DFT results

Formula, Space group, Case, Method, Remark, Result
Y2InN3, I4/mmm, "neutral Li interstitial, 30-atom cell, from the pure elements", DFT (PBE), doubtful: it includes the strain energy of another functional's geometry, formation energy 2.49 eV
Al13Os4, P-1, "neutral Al vacancy (site 4 of 7), 34-atom cell", DFT (PBE), -, mean outward shift of the defect site's first shell of neighbours -0.125 Å; largest shift of a host atom 0.569 Å